Task: estimate the DFT-LDA result for LaPtBiO6 (P312) (remark: without LO-TO splitting).
Answer: top zone-centre optical mode 661 cm⁻¹

Q: What does r2SCAN meta-GGA give for V2BC (Amm2) (remark: without LO-TO splitting)?
A: The top zone-centre optical mode is 666 cm⁻¹.

Task: estimate the PET-OMAD-S (machine-learned potential) result for In2BP3 (I-4m2) (remark: without LO-TO splitting).
Answer: top zone-centre optical mode 597 cm⁻¹

Q: What does HSE06 hybrid DFT give for WPtAg (P4/nmm) (ε_biax = -2.4% in the (001) plane) (remark: without LO-TO splitting)?
A: The top zone-centre optical mode is 230 cm⁻¹.

Task: estimate the DFT (PBEsol) result for NbSi2C3 (P6_3mc) (remark: without LO-TO splitting).
Answer: top zone-centre optical mode 801 cm⁻¹

Q: What does r2SCAN meta-GGA give for Y2ZrN3 (I4/mmm) (remark: without LO-TO splitting)?
A: The top zone-centre optical mode is 553 cm⁻¹.

Task: estimate the DFT (PBEsol) result for Cd3Mg2STe4 (R3m) (remark: without LO-TO splitting).
Answer: top zone-centre optical mode 354 cm⁻¹

Task: estimate the r2SCAN+D3(BJ) result for MoBr6 (P-31m) (pressurized to 4.5 GPa) (remark: without LO-TO splitting).
Answer: top zone-centre optical mode 253 cm⁻¹

Task: estimate the r2SCAN meta-GGA result for lanthanum orthoantimonate (LaSbO4) (I4_1/a) (remark: without LO-TO splitting).
Answer: top zone-centre optical mode 738 cm⁻¹

Q: What does vdW-DF-cx give for RbScO2 (P4/nmm) (remark: without LO-TO splitting)?
A: The top zone-centre optical mode is 770 cm⁻¹.

Q: What does r2SCAN meta-GGA give for ordered In0.5Ga0.5AsO4 (P-1) (keeping the InGaSb2O8 lattice) (remark: without LO-TO splitting)?
A: The top zone-centre optical mode is 659 cm⁻¹.

Q: What does DFT (PBEsol) give for Cs2K2Mg4Bi3Sb (I4mm) (remark: without LO-TO splitting)?
A: The top zone-centre optical mode is 253 cm⁻¹.

Task: estimate the rVV10 result for ThOHBr (R-3m) (remark: without LO-TO splitting).
Answer: top zone-centre optical mode 1252 cm⁻¹

Q: What does HSE06+D3 give for Ca2In2S5 (P-3m1) (ε_biax = +1.6% in the (0001) plane) (remark: without LO-TO splitting)?
A: The top zone-centre optical mode is 418 cm⁻¹.

Q: What does rVV10 give for palladium monotelluride (PdTe) (R-3m) (remark: without LO-TO splitting)?
A: The top zone-centre optical mode is 185 cm⁻¹.

Q: What does DFT (PBEsol) give for Ca4P2ClBr (P2/m) (on the lattice of Sr4P2ClBr) (remark: without LO-TO splitting)?
A: The top zone-centre optical mode is 256 cm⁻¹.